Calculated properties

Task: estimate the PBE0-D3(BJ)//ωB97X-D3(BJ) result for the gas-phase dissociative ionization e⁻ + CrMe2 → CrMe⁺ + CH3 + 2 e⁻ (remark: not checked against measurements).
Answer: thermodynamic threshold (T = 0 K) 9.30 eV

Q: What does PBE0-D3(BJ)//ωB97X-D3(BJ) give for the gas-phase dissociative electron attachment e⁻ + MoCl3(PMe3) → MoCl2(PMe3)⁻ + Cl (remark: not checked against measurements; a ground state's spin is unsure)?
A: The thermodynamic threshold (T = 0 K) is 2.79 eV.

Q: What does ωB97M-V//ωB97X-D3(BJ) give for the gas-phase dissociative ionization e⁻ + GeHMe2Cl → GeHMeCl + CH3⁺ + 2 e⁻ (remark: not checked against measurements)?
A: The thermodynamic threshold (T = 0 K) is 13.13 eV.

Task: estimate the CCSD(T)//ωB97X-D3(BJ) result for the gas-phase electron-impact dissociative ionization HfHF3 + e⁻ → H⁺ + HfF3 + 2e⁻ (remark: not checked against measurements).
Answer: thermodynamic threshold (T = 0 K) 17.01 eV

Task: estimate the B2GP-PLYP-D3(BJ)//ωB97X-D3(BJ) result for the gas-phase dissociative electron attachment e⁻ + Te(SiMe3)F → TeF + SiMe3⁻ (remark: not checked against measurements).
Answer: thermodynamic threshold (T = 0 K) 2.07 eV

Task: estimate the r2SCAN-D4//ωB97X-D3(BJ) result for the electron-induced fragmentation of a free In(SiH3) molecule into a singly charged indium cation, neutral SiH3 and 2 outgoing electrons (remark: not checked against measurements).
Answer: thermodynamic threshold (T = 0 K) 7.83 eV

Task: estimate the r2SCAN-D4//ωB97X-D3(BJ) result for the gas-phase dissociative ionization e⁻ + Y(OH)3 → Y(OH)2 + OH⁺ + 2 e⁻ (remark: not checked against measurements).
Answer: thermodynamic threshold (T = 0 K) 18.14 eV

Q: What does B2GP-PLYP-D3(BJ)//ωB97X-D3(BJ) give for the formation of the LaBr⁺/Br⁻ ion pair in electron collisions with free LaBr2 molecules (remark: not checked against measurements)?
A: The thermodynamic threshold (T = 0 K) is 7.12 eV.

Task: estimate the PBE0-D3(BJ)//ωB97X-D3(BJ) result for the formation of the RuCl2(OH)⁺/Cl⁻ ion pair in electron collisions with free RuCl3(OH) molecules (remark: not checked against measurements).
Answer: thermodynamic threshold (T = 0 K) 8.07 eV

Task: estimate the ωB97M-V//ωB97X-D3(BJ) result for Cl-atom loss on electron ionization of gaseous RhHCl (products: RhH⁺ + Cl + 2 e⁻) (remark: not checked against measurements).
Answer: thermodynamic threshold (T = 0 K) 11.47 eV

Task: estimate the r2SCAN-D4//ωB97X-D3(BJ) result for the gas-phase dissociative ionization e⁻ + Li(dmae) → Li + dmae⁺ (rearranged) + 2 e⁻ (dmae: 2-dimethylaminoethoxo) (remark: not checked against measurements).
Answer: thermodynamic threshold (T = 0 K) 9.03 eV

Task: estimate the CCSD(T)//ωB97X-D3(BJ) result for the gas-phase dissociative ionization e⁻ + As(NMe2) → As + NMe2⁺ + 2 e⁻ (remark: not checked against measurements; a ground state's spin is unsure; the ion is taken intact, though it has a lower isomer).
Answer: thermodynamic threshold (T = 0 K) 11.04 eV

Q: What does PBE0-D3(BJ)//ωB97X-D3(BJ) give for the formation of the HCHO⁺/F⁻ ion pair in electron collisions with free CH2FO molecules (parent molecule: fluoromethoxy radical) (remark: not checked against measurements)?
A: The thermodynamic threshold (T = 0 K) is 9.50 eV.

Q: What does r2SCAN-D4//ωB97X-D3(BJ) give for the gas-phase ion-pair formation e⁻ + Ru(cod)(CO)3 → Ru(CO)3⁻ + cod⁺ + e⁻ (cod: 1,5-cyclooctadiene) (remark: not checked against measurements)?
A: The thermodynamic threshold (T = 0 K) is 8.76 eV.

Task: estimate the PBE0-D3(BJ)//ωB97X-D3(BJ) result for the gas-phase dissociative ionization e⁻ + SiMe2(OSiMe3)2 → (CH3)3SiOSi(CH3)2OSi(CH2)(CH3)2 + H⁺ + 2 e⁻ (parent molecule: octamethyltrisiloxane) (remark: not checked against measurements).
Answer: thermodynamic threshold (T = 0 K) 17.81 eV

Task: estimate the r2SCAN-D4//ωB97X-D3(BJ) result for the gas-phase ion-pair formation e⁻ + TaCl4(dmp) → TaCl3(dmp)⁺ + Cl⁻ + e⁻ (dmp: 3-dimethylaminopropyl) (remark: not checked against measurements).
Answer: thermodynamic threshold (T = 0 K) 6.27 eV

Task: estimate the r2SCAN-D4//ωB97X-D3(BJ) result for the gas-phase dissociative ionization e⁻ + Ni(CO)3(PMe3) → Ni(CO)2(PMe3) + CO⁺ + 2 e⁻ (remark: not checked against measurements).
Answer: thermodynamic threshold (T = 0 K) 15.43 eV

Q: What does B2GP-PLYP-D3(BJ)//ωB97X-D3(BJ) give for the gas-phase ion-pair formation e⁻ + Mo(NtBu)(NMe2)2 → Mo(NtBu)(NMe2)⁺ + NMe2⁻ + e⁻ (remark: not checked against measurements; a ground state's spin is unsure; spin-contaminated)?
A: The thermodynamic threshold (T = 0 K) is 9.21 eV.

Task: estimate the CCSD(T)//ωB97X-D3(BJ) result for gas-phase NH2⁺ formation via e⁻ + VO(NH2)2 → VO(NH2) + NH2⁺ + 2e⁻ (remark: not checked against measurements; some of this molecule's thresholds have a large triples correction).
Answer: thermodynamic threshold (T = 0 K) 15.49 eV

Task: estimate the PBE0-D3(BJ)//ωB97X-D3(BJ) result for gas-phase SiH3⁺ formation via e⁻ + Ge(SiH3)3 → Ge(SiH3)2 + SiH3⁺ + 2e⁻ (remark: not checked against measurements).
Answer: thermodynamic threshold (T = 0 K) 10.63 eV

Q: What does CCSD(T)//ωB97X-D3(BJ) give for the gas-phase ion-pair formation e⁻ + CuCl(SMe2) → Cu(SMe2)⁺ + Cl⁻ + e⁻ (remark: not checked against measurements)?
A: The thermodynamic threshold (T = 0 K) is 7.17 eV.

Task: estimate the B2GP-PLYP-D3(BJ)//ωB97X-D3(BJ) result for the gas-phase dissociative electron attachment e⁻ + SiBr(OMe) → SiBr⁻ + OCH3 (remark: not checked against measurements).
Answer: thermodynamic threshold (T = 0 K) 3.46 eV

Q: What does ωB97M-V//ωB97X-D3(BJ) give for I-atom loss on electron ionization of gaseous SiHI2 (products: SiHI⁺ + I + 2 e⁻) (remark: not checked against measurements)?
A: The thermodynamic threshold (T = 0 K) is 10.53 eV.

Task: estimate the r2SCAN-D4//ωB97X-D3(BJ) result for the gas-phase dissociative ionization e⁻ + MgMe(NH2) → Mg(NH2)⁺ + CH3 + 2 e⁻ (remark: not checked against measurements).
Answer: thermodynamic threshold (T = 0 K) 9.65 eV

Q: What does B2GP-PLYP-D3(BJ)//ωB97X-D3(BJ) give for the gas-phase dissociative ionization e⁻ + PH3 → PH2⁺ + H + 2 e⁻ (remark: not checked against measurements)?
A: The thermodynamic threshold (T = 0 K) is 13.18 eV.

Task: estimate the ωB97M-V//ωB97X-D3(BJ) result for the gas-phase electron-impact dissociative ionization HOCH2CH2OH + e⁻ → H⁺ + HOCHCH2OH + 2e⁻ (parent molecule: ethylene glycol).
Answer: thermodynamic threshold (T = 0 K) 17.42 eV

Q: What does B2GP-PLYP-D3(BJ)//ωB97X-D3(BJ) give for the gas-phase dissociative electron attachment e⁻ + Se(OH)(OEt) → Se(OH) + OEt⁻ (remark: not checked against measurements)?
A: The thermodynamic threshold (T = 0 K) is 0.82 eV.

Q: What does CCSD(T)//ωB97X-D3(BJ) give for the gas-phase electron-impact dissociative ionization RhH2Cl + e⁻ → Cl⁺ + RhH2 + 2e⁻ (remark: not checked against measurements; a species has a lower, rearranged form)?
A: The thermodynamic threshold (T = 0 K) is 16.05 eV.

Q: What does CCSD(T)//ωB97X-D3(BJ) give for the gas-phase dissociative ionization e⁻ + Zr(vinyl)Cl3 → ZrCl3⁺ + C2H3 + 2 e⁻ (remark: not checked against measurements)?
A: The thermodynamic threshold (T = 0 K) is 11.28 eV.

Q: What does CCSD(T)//ωB97X-D3(BJ) give for the reaction SbHCl2(g) + e⁻ → SbHCl(g) + Cl⁻(g) (remark: not checked against measurements)?
A: The thermodynamic threshold (T = 0 K) is -0.25 eV.

Task: estimate the CCSD(T)//ωB97X-D3(BJ) result for the gas-phase dissociative electron attachment e⁻ + SiH(OEt)2 → Si(OEt)2⁻ + H (remark: not checked against measurements).
Answer: thermodynamic threshold (T = 0 K) 1.91 eV

Q: What does PBE0-D3(BJ)//ωB97X-D3(BJ) give for the gas-phase dissociative ionization e⁻ + PhCOOH → C7H5O2 (SMILES [O]C(=O)c1ccccc1) + H⁺ + 2 e⁻ (parent molecule: benzoic acid)?
A: The thermodynamic threshold (T = 0 K) is 18.07 eV.